Relaxed structures from a DFT study of an O vacancy near the interface of Al2O3 on GaN(0001)

They can include metastable forms and reference structures, such as a clean host or a free molecule. Learned potentials proposed many of the starting structures, and made any amorphous part.

A reaction's end (Al52Ga75H6N75O78, charge +2), relaxed in r2SCAN:
286
Lattice="11.4785 0 0 -0.4415 11.47 0 -0.3313 -0.3754 23.6772" pbc="T T T"
N 0.798 10.069 0.01
N 8.769 2.428 0.119
N 2.538 4.004 0.077
N 10.002 7.826 0.079
N 6.548 0.161 0.236
N 0.349 1.676 0.18
N 10.984 4.759 0.161
N 4.743 6.284 0.154
N 1.697 7.053 0.25
N 3.933 9.366 0.187
N 6.971 8.541 0.27
N 9.16 10.872 0.255
Ga 5.15 1.468 0.688
Ga 2.167 2.189 0.708
Ga 7.363 3.696 0.682
Ga 4.316 4.467 0.745
Ga 9.586 6.008 0.717
Ga 2.542 10.614 0.746
Ga 10.504 2.992 0.804
Ga 1.249 5.241 0.83
Ga 6.552 6.693 0.777
Ga 3.474 7.583 0.835
Ga 0.304 8.321 0.757
Ga 10.979 11.326 0.783
Ga 8.314 0.705 0.864
Ga 8.744 9.061 0.877
Ga 5.657 9.839 0.896
N 5.186 1.431 2.66
N 2.115 2.193 2.668
N 10.505 2.957 2.732
N 7.4 3.716 2.654
N 4.311 4.482 2.697
N 9.604 6.013 2.682
N 6.534 6.759 2.716
N 0.334 8.312 2.705
N 2.538 10.608 2.699
N 10.953 11.365 2.718
N 8.29 0.675 2.775
N 1.234 5.254 2.753
N 3.438 7.559 2.757
N 8.739 9.076 2.788
N 5.648 9.848 2.797
Ga 3.428 0.923 3.346
Ga 5.639 3.207 3.333
Ga 6.51 0.182 3.387
Ga 0.36 1.682 3.364
Ga 8.73 2.468 3.375
Ga 2.553 3.965 3.366
Ga 10.935 4.749 3.369
Ga 7.852 5.485 3.353
Ga 4.759 6.261 3.361
Ga 1.663 7.043 3.381
Ga 10.06 7.782 3.382
Ga 6.968 8.549 3.396
Ga 3.861 9.348 3.392
Ga 0.785 10.088 3.378
Ga 9.186 10.87 3.399
N 6.514 0.173 5.323
N 3.419 0.922 5.299
N 0.344 1.678 5.314
N 8.732 2.456 5.321
N 5.638 3.212 5.284
N 2.538 3.97 5.317
N 10.933 4.74 5.32
N 7.846 5.5 5.297
N 4.753 6.277 5.306
N 1.655 7.035 5.324
N 10.057 7.79 5.325
N 6.964 8.573 5.333
N 3.859 9.345 5.329
N 0.776 10.087 5.321
N 9.179 10.868 5.338
Ga 4.311 4.486 5.928
Ga 6.526 6.782 5.941
Ga 3.421 7.553 5.948
Ga 8.284 0.668 5.967
Ga 5.179 1.437 5.951
Ga 2.099 2.188 5.975
Ga 10.503 2.952 5.968
Ga 7.399 3.723 5.95
Ga 1.216 5.251 5.971
Ga 9.605 6.009 5.961
Ga 0.339 8.308 5.981
Ga 8.741 9.078 5.966
Ga 5.63 9.857 5.957
Ga 2.531 10.615 5.97
Ga 10.945 11.368 5.984
N -0.085 -0.112 7.936
N 8.281 0.659 7.916
N 5.164 1.44 7.894
N 2.087 2.186 7.937
N 10.505 2.939 7.928
N 7.398 3.724 7.898
N 4.305 4.496 7.871
N 1.204 5.248 7.942
N 9.594 6.007 7.908
N 6.528 6.805 7.882
N 3.41 7.559 7.894
N 0.338 8.3 7.932
N 8.753 9.083 7.913
N 5.62 9.874 7.903
N 2.517 10.614 7.915
Ga 8.725 2.442 8.538
Ga 5.622 3.217 8.511
Ga 2.556 3.972 8.531
Ga 7.824 5.514 8.539
Ga 4.755 6.29 8.475
Ga 6.965 8.608 8.503
Ga 3.85 9.351 8.529
Ga 6.499 0.196 8.559
Ga 3.416 0.911 8.573
Ga 0.331 1.653 8.61
Ga 10.896 4.734 8.562
Ga 1.662 7.038 8.569
Ga 10.054 7.78 8.563
Ga 0.777 10.07 8.608
Ga 9.184 10.872 8.57
N 5.613 3.236 10.448
N 4.76 6.314 10.398
N 6.972 8.665 10.437
N 6.466 0.256 10.515
N 3.391 0.9 10.532
N 8.723 2.446 10.48
N 2.58 3.97 10.498
N 10.859 4.73 10.542
N 7.785 5.522 10.5
N 10.052 7.752 10.517
N 3.836 9.364 10.47
N 9.204 10.889 10.52
N 0.32 1.621 10.609
N 1.677 7.007 10.562
N 0.781 10.006 10.577
Ga 7.379 3.71 11.047
Ga 1.2 5.198 11.017
Ga 6.487 6.867 11.041
Ga 2.105 2.189 11.132
Ga 10.458 2.917 11.13
Ga 4.359 4.553 11.05
Ga 3.468 7.579 11.069
Ga 8.76 9.112 11.059
Ga 5.611 9.924 11.05
Ga 8.265 0.664 11.181
Ga 5.111 1.515 11.186
Ga 9.515 6.016 11.201
Ga 0.322 8.221 11.236
Ga 2.519 10.588 11.206
Ga -0.523 11.259 11.299
H 8.307 0.618 12.717
O 6.536 7.402 12.811
O 7.323 3.359 12.886
O 4.784 4.789 12.891
O 1.029 4.979 12.865
O 3.854 7.515 12.88
O 9.058 8.993 12.902
O 5.298 10.029 12.866
O 4.688 1.985 12.997
O 1.862 2.378 12.973
O 10.409 2.981 13.096
O 8.978 6.156 13.058
O 0.196 7.832 13.146
O -0.259 10.693 13.117
O 2.525 10.794 13.093
Al 8.094 7.714 13.593
Al 5.624 3.345 13.747
Al 0.587 3.451 13.731
Al 5.249 8.414 13.764
Al 8.746 2.9 13.903
Al 4.026 6.064 13.884
Al 0.814 6.363 13.939
Al 10.563 9.194 14.038
Al 4.13 10.936 13.952
Al 1.127 11.058 14.341
Al 2.994 2.334 14.366
Al 9.325 5.731 14.749
O 2.423 6.179 14.728
O 8.682 1.338 14.776
O 6.945 8.636 14.825
O -0.35 5.387 14.941
O 5.582 0.489 14.996
O 4.159 3.612 14.979
O 9.6 7.618 15.038
O 4.244 9.442 14.959
O 5.073 6.837 15.051
O 0.466 0.734 15.223
O 3.129 0.693 15.169
O 6.685 3.017 15.242
O 8.994 4.053 15.198
O 1.443 3.093 15.278
O 0.648 9.525 15.287
O 9.435 10.236 15.254
Al 10.185 0.502 15.386
Al 7.045 1.214 15.589
O 7.592 5.98 15.69
Al 7.898 9.694 15.904
Al 6.483 7.327 16.069
Al 7.486 4.263 16.311
Al 4.528 0.862 16.477
Al 2.476 6.517 16.454
Al 0.682 2.045 16.596
Al 4.077 9.208 16.64
O 7.237 11.128 16.563
Al 4.344 3.972 16.701
Al -0.205 5.272 16.735
O 10.366 1.549 16.803
O 0.769 6.738 16.833
Al 9.533 7.717 16.82
O 2.673 8.208 16.87
Al 0.915 8.832 16.918
O 7.928 8.337 17.081
O 6.156 1.484 17.211
O 3.817 2.377 17.253
O 9.755 6.058 17.342
O 5.344 8.085 17.303
O 5.928 4.544 17.388
O 3.215 5.224 17.393
O 0.081 3.698 17.485
O 4.017 10.786 17.464
O 10.689 8.754 17.621
O 8.536 3.891 17.822
Al 9.551 2.485 18.008
Al 7.138 0.393 18.068
O 1.518 1.432 18.128
O 1.553 9.799 18.452
O 8.493 1.214 18.74
Al 3.251 2.297 18.915
Al 9.085 5.328 18.876
Al 5.03 7.655 18.961
Al 1.534 -0.051 19.16
Al 5.858 4.611 19.209
O 2.162 3.69 19.34
Al 10.246 9.271 19.298
Al 4.092 10.687 19.345
O 5.914 10.817 19.274
O -0.627 11.008 19.309
Al 0.342 3.483 19.364
Al 2.922 5.326 19.352
O 4.648 6.017 19.391
O 1.704 6.662 19.438
O 3.822 8.84 19.431
O 8.664 10.161 19.356
O 10.573 2.223 19.458
O 10.77 5.013 19.507
H 7.426 7.431 19.546
Al 9.879 0.515 19.636
O 3.388 0.603 19.581
O 4.823 3.216 19.671
O 6.652 8.01 19.712
Al 1.995 8.466 19.652
O 7.514 5.206 19.834
O 9.539 7.308 19.84
Al 7.117 9.73 19.863
Al -0.102 6.665 19.974
O 0.201 8.498 20.146
O 1.603 -0.284 21.117
O 0.577 3.57 21.3
O 3.011 5.18 21.289
O 4.024 10.677 21.323
O 9.283 0.617 21.368
O 6.94 2.691 21.399
O 5.664 4.809 21.509
O 2.126 8.668 21.467
O 3.412 2.294 21.561
Al 5.166 2.999 21.572
O 9.15 3.807 21.564
Al 7.458 4.548 21.648
O 10.041 9.346 21.628
O 7.211 9.715 21.618
Al 3.158 0.469 21.681
O -0.503 6.28 21.698
O 4.929 7.711 21.684
H 7.923 7.139 21.752
Al 9.673 7.534 21.834
Al 0.534 9.602 21.765
Al 8.515 2.141 21.94
Al 2.249 3.656 21.873
Al 10.724 4.507 21.983
Al 4.431 5.963 21.982
Al 3.719 9.063 22.023
Al 6.623 8.121 22.142
Al 8.768 10.477 22.128
H 0.013 1.298 22.835
H 6.223 -0.282 22.895
H 1.365 6.668 22.908
N 3.092 0.499 23.645
N 5.265 2.842 23.629
N 7.53 5.084 23.595

A reaction's end (Al52Ga75H6N75O78, charge +2), relaxed in r2SCAN:
286
Lattice="11.4785 0 0 -0.4415 11.47 0 -0.3313 -0.3754 23.6772" pbc="T T T"
N 0.804 10.088 0.025
N 8.773 2.428 0.114
N 2.523 3.998 0.078
N 10.973 4.801 0.127
N 4.695 6.234 0.146
H 7.814 8.375 0.089
N 6.573 0.148 0.215
N 0.363 1.719 0.163
N 1.701 7.05 0.228
N 3.921 9.357 0.175
N 10.034 7.84 0.253
N 9.194 10.93 0.255
Ga 5.161 1.456 0.677
Ga 2.185 2.195 0.709
Ga 7.364 3.688 0.665
Ga 4.299 4.434 0.748
Ga 6.495 6.6 0.721
Ga 2.562 10.624 0.748
Ga 10.504 3.022 0.78
Ga 1.24 5.238 0.818
Ga 9.571 5.979 0.774
Ga 3.486 7.569 0.827
Ga 0.408 8.343 0.816
Ga 5.666 9.827 0.821
Ga -0.438 11.399 0.781
Ga 8.314 0.731 0.878
Ga 9.139 9.266 1.09
N 7.41 3.721 2.645
N 5.204 1.422 2.652
N 2.13 2.195 2.668
N 10.519 2.967 2.717
N 4.322 4.476 2.699
N 1.243 5.261 2.746
N 9.616 6.01 2.72
N 6.549 6.766 2.667
N 3.451 7.557 2.749
N 0.361 8.322 2.744
N 5.68 9.834 2.733
N 2.556 10.612 2.7
N 10.967 11.373 2.721
N 8.306 0.684 2.785
N 8.77 9.102 2.874
Ga 5.653 3.201 3.331
Ga 6.523 0.172 3.377
Ga 3.447 0.928 3.35
Ga 0.376 1.7 3.372
Ga 8.743 2.488 3.378
Ga 2.564 3.969 3.37
Ga 10.955 4.744 3.389
Ga 7.852 5.487 3.356
Ga 4.775 6.259 3.352
Ga 1.691 7.037 3.404
Ga 10.099 7.757 3.438
Ga 6.967 8.54 3.387
Ga 3.885 9.348 3.375
Ga 0.811 10.107 3.406
Ga 9.207 10.931 3.471
N 6.532 0.17 5.311
N 3.436 0.928 5.297
N 0.361 1.686 5.316
N 8.752 2.465 5.32
N 5.657 3.213 5.28
N 2.552 3.977 5.315
N 10.952 4.743 5.332
N 7.861 5.508 5.295
N 4.775 6.282 5.293
N 1.676 7.038 5.337
N 6.985 8.574 5.318
N 3.884 9.35 5.312
N 0.795 10.098 5.338
N 10.081 7.792 5.354
N 9.203 10.883 5.378
Ga 4.329 4.491 5.927
Ga -0.062 -0.086 6.018
Ga 8.294 0.683 5.983
Ga 5.197 1.438 5.953
Ga 2.119 2.195 5.982
Ga 10.521 2.956 5.987
Ga 7.415 3.73 5.955
Ga 1.236 5.253 5.993
Ga 9.62 6.006 5.981
Ga 6.543 6.785 5.95
Ga 3.448 7.559 5.952
Ga 0.365 8.316 6.005
Ga 8.757 9.081 5.984
Ga 5.651 9.857 5.962
Ga 2.56 10.622 5.978
N 8.3 0.667 7.919
N 5.184 1.444 7.891
N 2.105 2.194 7.934
N 10.526 2.945 7.939
N 7.422 3.734 7.895
N 4.322 4.505 7.863
N 9.614 6.013 7.917
N 6.55 6.808 7.884
N 3.435 7.568 7.892
N 0.357 8.309 7.945
N 8.773 9.085 7.921
N 5.643 9.873 7.899
N 2.543 10.623 7.919
N -0.061 -0.1 7.958
N 1.225 5.254 7.955
Ga 8.744 2.449 8.55
Ga 5.643 3.228 8.506
Ga 2.58 3.973 8.546
Ga 4.777 6.295 8.486
Ga 6.986 8.608 8.518
Ga 3.872 9.357 8.54
Ga 6.518 0.197 8.559
Ga 3.431 0.926 8.588
Ga 0.359 1.667 8.639
Ga 10.913 4.741 8.583
Ga 7.847 5.521 8.56
Ga 1.687 7.049 8.579
Ga 10.074 7.782 8.589
Ga 0.803 10.079 8.624
Ga 9.203 10.876 8.582
N 5.638 3.252 10.427
N 4.784 6.319 10.403
N 6.995 8.66 10.443
N 6.493 0.246 10.501
N 3.403 0.925 10.54
N 8.742 2.451 10.483
N 2.603 3.973 10.505
N 7.816 5.529 10.515
N 10.073 7.752 10.537
N 3.857 9.374 10.477
N 9.222 10.886 10.523
N 0.351 1.639 10.63
N 10.879 4.74 10.551
N 1.7 7.026 10.559
N 0.807 10.019 10.582
Ga 1.227 5.213 11.003
Ga 10.476 2.927 11.143
Ga 7.395 3.718 11.055
Ga 4.381 4.556 11.061
Ga 6.512 6.863 11.066
Ga 3.492 7.584 11.081
Ga 8.778 9.11 11.085
Ga 5.639 9.918 11.051
Ga 8.283 0.666 11.18
Ga 5.153 1.52 11.167
Ga 2.13 2.213 11.213
Ga 0.343 8.237 11.249
Ga 2.544 10.613 11.21
Ga 9.537 6.017 11.262
Ga -0.507 11.275 11.294
H 8.318 0.612 12.713
O 1.081 5.035 12.835
O 6.578 7.381 12.83
O 4.805 1.939 12.939
O 7.32 3.383 12.884
O 4.773 4.784 12.901
O 3.875 7.503 12.884
O 9.072 8.973 12.918
O 5.346 9.989 12.867
O 1.826 2.465 13.054
O 10.385 3.012 13.083
O 9.02 6.131 13.118
O -0.249 10.728 13.094
O 2.56 10.852 13.096
O 0.214 7.87 13.162
Al 8.136 7.68 13.646
Al 5.6 3.322 13.731
Al 0.495 3.597 13.785
Al 5.286 8.374 13.789
Al 8.728 2.909 13.887
Al 4.012 6.057 13.909
Al 0.819 6.389 13.927
Al 4.18 10.888 13.911
Al 10.57 9.227 14.047
Al 1.129 11.166 14.305
Al 2.817 2.429 14.542
O 2.408 6.206 14.749
O 8.636 1.342 14.759
O -0.318 5.257 14.828
O 6.954 8.614 14.849
Al 9.32 5.73 14.879
O 5.514 0.471 15.003
O 4.096 3.632 14.979
O 4.244 9.418 14.954
O 5.065 6.846 15.063
O 9.619 7.611 15.094
O 0.391 0.803 15.172
O 3.007 0.777 15.238
O 6.623 2.998 15.239
O 8.974 4.013 15.209
O 0.701 9.65 15.235
O 9.433 10.24 15.22
Al 10.122 0.5 15.37
O 1.324 3.173 15.375
Al 6.999 1.19 15.577
O 7.527 5.943 15.665
Al 7.938 9.647 15.926
Al 6.481 7.315 16.108
Al 7.455 4.229 16.301
Al 4.475 0.849 16.474
Al 2.403 6.489 16.491
O 7.237 11.099 16.549
Al 0.594 1.976 16.625
Al -0.191 5.059 16.627
Al 4.052 9.161 16.637
Al 4.34 3.983 16.702
O 2.57 8.216 16.846
O 10.301 1.407 16.869
O 0.743 6.462 16.926
Al 0.967 9.106 16.878
O 9.718 5.842 17.025
Al 9.587 7.613 16.964
O 7.954 8.295 17.096
O 6.121 1.445 17.2
O 3.805 2.389 17.254
O 5.315 8.066 17.342
O 5.91 4.543 17.383
O 3.221 5.223 17.407
O 10.767 8.848 17.441
O 3.955 10.758 17.443
O -0.086 3.541 17.516
O 8.472 3.841 17.82
Al 9.55 2.478 18.024
Al 7.127 0.374 18.054
O 1.505 1.415 18.12
O 1.542 9.867 18.468
Al 9.052 5.371 18.745
O 8.455 1.202 18.771
Al 3.236 2.31 18.91
Al 5.024 7.665 19.034
O 9.641 7.229 19.11
Al 10.255 9.283 19.099
Al 1.509 -0.013 19.194
Al 5.846 4.631 19.191
O 5.893 10.79 19.241
O 2.109 3.682 19.322
Al 2.879 5.329 19.336
Al 4.065 10.662 19.318
O -0.645 11.007 19.285
Al 0.287 3.458 19.386
O 4.61 6.004 19.413
O 3.733 8.828 19.416
O 8.674 10.116 19.354
O 10.547 2.178 19.51
O 10.706 4.963 19.489
O 1.653 6.665 19.457
Al 9.845 0.488 19.631
O 3.376 0.613 19.599
Al 1.925 8.461 19.633
O 4.801 3.229 19.677
O 7.511 5.16 19.826
Al -0.204 6.676 19.81
Al 7.101 9.662 19.801
O 6.497 8.042 19.911
O 0.097 8.516 20.087
O 1.555 -0.248 21.134
O 0.54 3.595 21.313
O 2.955 5.153 21.284
O 3.98 10.65 21.321
O 9.28 0.592 21.381
O 6.914 2.663 21.407
O 5.653 4.805 21.543
O 2.017 8.681 21.46
O 3.39 2.294 21.572
Al 5.147 2.999 21.553
O 9.124 3.769 21.574
Al 7.453 4.52 21.587
O 10.775 6.342 21.576
O 7.196 9.735 21.602
Al 3.148 0.468 21.66
H 8.082 7.216 21.683
O 4.735 7.655 21.673
O 10.028 9.306 21.74
Al 0.471 9.623 21.742
Al 6.502 8.075 21.753
Al 8.499 2.114 21.921
Al 2.213 3.643 21.87
Al 10.662 4.543 21.92
Al 4.367 5.924 21.964
Al 3.627 9.04 21.996
Al 9.666 7.59 22.098
Al 8.726 10.457 22.11
H 0.03 1.331 22.818
H 6.266 -0.279 22.872
H 1.376 6.694 22.885
N 3.099 0.5 23.643
N 5.263 2.83 23.634
N 7.543 5.08 23.588
N 6.472 8.026 23.662

A reaction's end (Al52Ga75H6N75O78, charge +2), relaxed in r2SCAN:
286
Lattice="11.4785 0 0 -0.4415 11.47 0 -0.3313 -0.3754 23.6772" pbc="T T T"
N 3.433 0.89 -0.001
N 8.771 2.422 0.148
N 2.531 4.008 0.083
N 6.989 8.525 0.113
N 0.821 10.121 0.143
N 6.551 0.155 0.23
N 0.351 1.687 0.213
N 10.987 4.772 0.179
N 4.743 6.276 0.181
N 3.892 9.363 0.156
N 1.69 7.067 0.266
N 10.062 7.834 0.258
N 9.181 10.875 0.273
Ga 5.169 1.471 0.704
Ga 2.171 2.2 0.735
Ga 7.367 3.707 0.69
Ga 6.57 6.71 0.734
Ga 10.502 2.997 0.828
Ga 4.318 4.463 0.761
Ga 1.255 5.246 0.848
Ga 9.586 5.993 0.775
Ga 3.483 7.582 0.845
Ga 5.661 9.807 0.819
Ga 2.584 10.643 0.811
Ga 8.312 0.695 0.877
Ga 0.36 8.356 0.874
Ga 8.704 9.075 0.885
Ga 10.968 11.356 0.865
N 5.196 1.432 2.673
N 2.119 2.198 2.691
N 7.406 3.723 2.662
N 4.315 4.481 2.711
N 9.611 6.012 2.722
N 6.546 6.77 2.69
N 5.655 9.836 2.743
N 2.558 10.619 2.745
N 8.293 0.676 2.786
N 10.509 2.965 2.753
N 1.239 5.261 2.769
N 3.443 7.562 2.766
N 0.356 8.324 2.785
N 8.729 9.082 2.794
N 10.954 11.375 2.779
Ga 5.648 3.209 3.344
Ga 6.512 0.167 3.381
Ga 3.442 0.937 3.375
Ga 0.364 1.696 3.4
Ga 8.73 2.472 3.389
Ga 2.559 3.971 3.387
Ga 10.943 4.752 3.399
Ga 7.848 5.492 3.365
Ga 4.775 6.265 3.356
Ga 1.681 7.041 3.421
Ga 10.057 7.792 3.402
Ga 6.963 8.55 3.401
Ga 3.883 9.348 3.401
Ga 0.802 10.107 3.429
Ga 9.179 10.871 3.428
N 6.517 0.167 5.319
N 3.426 0.929 5.319
N 0.347 1.685 5.34
N 8.734 2.458 5.333
N 5.646 3.213 5.294
N 2.542 3.974 5.332
N 10.938 4.744 5.342
N 7.847 5.505 5.307
N 4.763 6.28 5.303
N 10.058 7.796 5.341
N 6.964 8.575 5.336
N 3.872 9.346 5.336
N 1.664 7.035 5.353
N 0.784 10.095 5.358
N 9.179 10.868 5.359
Ga 4.32 4.49 5.934
Ga 8.283 0.67 5.979
Ga 5.19 1.437 5.961
Ga 2.106 2.192 5.994
Ga 10.503 2.957 5.989
Ga 7.404 3.728 5.965
Ga 1.222 5.252 5.996
Ga 9.606 6.014 5.976
Ga 6.53 6.785 5.956
Ga 3.435 7.555 5.961
Ga 0.341 8.31 6
Ga 8.739 9.078 5.986
Ga 5.638 9.858 5.975
Ga 2.545 10.618 5.988
Ga 10.946 11.373 6.006
N 8.281 0.66 7.927
N 5.171 1.44 7.902
N 2.091 2.186 7.946
N 10.506 2.943 7.942
N 7.404 3.728 7.912
N 4.313 4.5 7.873
N 9.596 6.009 7.919
N 6.533 6.806 7.895
N 3.419 7.561 7.902
N 0.337 8.299 7.945
N 8.752 9.08 7.929
N 5.627 9.875 7.917
N 2.525 10.614 7.928
N -0.086 -0.111 7.951
N 1.208 5.249 7.959
Ga 5.625 3.219 8.518
Ga 2.566 3.971 8.534
Ga 4.761 6.292 8.489
Ga 6.966 8.607 8.527
Ga 3.857 9.35 8.543
Ga 6.502 0.196 8.577
Ga 3.421 0.913 8.582
Ga 0.333 1.655 8.619
Ga 8.729 2.441 8.551
Ga 10.896 4.739 8.579
Ga 7.831 5.519 8.561
Ga 1.67 7.044 8.576
Ga 10.054 7.778 8.585
Ga 0.78 10.071 8.615
Ga 9.182 10.869 8.585
N 4.764 6.315 10.408
N 6.466 0.255 10.531
N 3.392 0.9 10.536
N 8.729 2.443 10.49
N 5.613 3.235 10.452
N 2.591 3.966 10.489
N 7.795 5.524 10.521
N 10.049 7.745 10.534
N 6.966 8.66 10.46
N 3.84 9.363 10.479
N 9.199 10.88 10.53
N 0.321 1.619 10.607
N 10.864 4.736 10.554
N 1.685 7.016 10.561
N 0.783 10.007 10.576
Ga 7.381 3.709 11.047
Ga 1.214 5.201 10.994
Ga 2.103 2.191 11.133
Ga 10.468 2.92 11.133
Ga 4.362 4.554 11.056
Ga 6.489 6.86 11.07
Ga 3.475 7.58 11.084
Ga 8.754 9.103 11.083
Ga 5.61 9.923 11.072
Ga 8.268 0.661 11.193
Ga 5.108 1.516 11.193
Ga 0.321 8.223 11.237
Ga 2.52 10.587 11.205
Ga 9.52 6.013 11.256
Ga -0.526 11.258 11.293
H 8.312 0.603 12.728
O 1.116 4.99 12.833
O 6.534 7.367 12.843
O 7.312 3.342 12.875
O 4.802 4.804 12.891
O 3.861 7.518 12.895
O 9.039 8.957 12.916
O 5.282 10.027 12.883
O 4.663 1.999 12.999
O 1.851 2.382 12.965
O 10.427 2.997 13.088
O 9.006 6.127 13.117
O 0.189 7.822 13.137
O -0.273 10.688 13.099
O 2.522 10.789 13.088
Al 8.098 7.666 13.642
Al 5.618 3.351 13.737
Al 0.598 3.502 13.732
Al 5.255 8.42 13.79
Al 8.758 2.924 13.871
Al 4.039 6.066 13.899
Al 0.857 6.367 13.898
Al 10.538 9.186 14.043
Al 4.114 10.93 13.976
Al 3.009 2.328 14.333
Al 1.117 11.047 14.305
O 2.435 6.191 14.74
O 8.69 1.369 14.762
O 6.911 8.643 14.821
O -0.27 5.325 14.866
Al 9.379 5.752 14.862
O 5.593 0.482 14.994
O 4.145 3.632 14.963
O 4.24 9.446 14.995
O 5.03 6.856 15.11
O 9.547 7.63 15.084
O 0.483 0.727 15.207
O 3.151 0.689 15.157
O 6.649 3.007 15.228
O 8.955 4.069 15.161
O 0.66 9.509 15.224
O 9.429 10.27 15.195
Al 10.194 0.52 15.346
O 1.468 3.09 15.262
Al 7.054 1.218 15.573
O 7.532 6.001 15.745
Al 7.912 9.699 15.856
Al 6.447 7.367 16.126
Al 7.45 4.259 16.261
Al 4.54 0.858 16.475
Al 2.532 6.534 16.462
O 7.264 11.139 16.54
Al 0.712 2.038 16.568
Al 4.341 3.969 16.682
Al -0.092 5.221 16.65
Al 4.081 9.209 16.682
O 10.388 1.541 16.784
Al 0.886 8.777 16.824
O 0.809 6.724 16.851
Al 9.41 7.612 16.947
O 2.655 8.233 16.887
O 9.788 5.876 17.025
O 7.85 8.393 17.065
O 6.168 1.477 17.208
O 3.836 2.374 17.247
O 0.169 3.676 17.448
O 5.917 4.516 17.372
O 3.228 5.217 17.405
O 5.314 8.092 17.403
O 10.632 8.801 17.407
O 4.004 10.792 17.496
O 8.497 3.814 17.748
Al 7.139 0.368 18.049
Al 9.521 2.433 17.976
O 1.556 1.447 18.105
O 1.441 9.793 18.458
O 8.506 1.157 18.749
Al 9.033 5.272 18.697
Al 3.267 2.302 18.904
O 9.075 7.09 19.012
Al 10.386 9.439 19.018
Al 1.589 -0.005 19.144
Al 5.064 7.696 19.106
Al 5.873 4.596 19.177
Al 0.349 3.497 19.305
O 5.937 10.807 19.274
O -0.583 11.113 19.275
O 10.562 2.261 19.429
O 2.174 3.681 19.355
O 10.748 5.04 19.364
Al 2.995 5.295 19.364
O 4.688 6.009 19.409
H 8.215 7.386 19.357
O 8.762 10.099 19.399
Al 4.107 10.675 19.377
O 1.776 6.621 19.497
O 3.732 8.841 19.491
O 3.382 0.598 19.592
Al 1.887 8.455 19.609
Al 9.903 0.558 19.672
O 4.814 3.225 19.683
O 7.526 5.043 19.821
Al 0.018 6.526 19.939
O -0.037 8.27 19.851
Al 7.165 9.712 19.852
O 6.573 8.074 19.966
O 1.563 -0.18 21.179
O 0.561 3.663 21.27
O 3.029 5.158 21.31
O 3.974 10.662 21.342
O 9.364 0.63 21.4
O 6.929 2.637 21.427
O 1.915 8.735 21.425
O 3.412 2.301 21.583
Al 5.166 3.005 21.591
O 9.153 3.747 21.58
Al 7.47 4.5 21.611
O 5.679 4.797 21.563
O 10.813 6.282 21.589
O 7.272 9.809 21.624
Al 3.163 0.496 21.719
H 8.199 7.312 21.653
O 4.806 7.689 21.709
O 10.191 9.35 21.742
Al 2.237 3.66 21.873
Al 6.594 8.159 21.911
Al 8.508 2.108 21.975
Al 10.677 4.491 22.012
Al 4.433 5.943 22.012
Al 3.596 9.03 21.972
Al 0.527 9.787 21.954
Al 9.782 7.615 22.131
Al 8.826 10.478 22.139
H 6.246 -0.267 22.888
H 0.005 1.289 22.87
H 1.356 6.707 22.924
N 5.269 2.845 23.649
N 7.561 5.09 23.586
